Computed values

hybrid DFT (HSE06) run on Fe2MgO9P2 in Pnma finished: computed minimum direct band gap = 3.30 eV
r²SCAN+rVV10 run on C16H11MnN4O3 in P-1 finished: m_e* (DOS) = 7.4 mₑ, CB effective density of states at 300 K = 5.1e+20 per cm³, energy difference between the first and second conduction bands = 0.04 eV, hole eff. mass = 23 mₑ, hole density-of-states effective mass = 11 mₑ, VB effective density of states at 300 K = 8.9e+20 per cm³
r²SCAN+rVV10 run on La2Hf2O5Te2 in I4/mmm finished: volume = 20.4 Å³ per atom
DFT (r2SCAN) run on AsCaS3 in P21/c finished: V_zz(Ca) = -1.60 ×10²¹ V/m², asymmetry parameter η of the Ca EFG tensor = 0.80, Ca quadrupolar coupling constant C_Q (absolute value) = 1.58 MHz, highest Ca NQR frequency = 0.316 MHz, V_zz(As) = 0.97 ×10²¹ V/m², asymmetry parameter η of the As EFG tensor = 0.33